Computed values

orthorhombic RuGd3O7 (Cmcm, orthorhombic) by r²SCAN+rVV10 => G 82 GPa, Young modulus 208 GPa
tetragonal Hf4Al4Mg3Y4CaO24 (I-4, tetragonal) by DFT (r2SCAN) => formation enthalpy -3.55 eV per atom
monoclinic Ac2Si2Se7 (P21/c, monoclinic) by DFT (r2SCAN) => magnetization M 0.00 Bohr magnetons per atom
rhombohedral IrNaO3 (R-3, rhombohedral) by DFT (r2SCAN) => G 36 GPa, Young modulus 95 GPa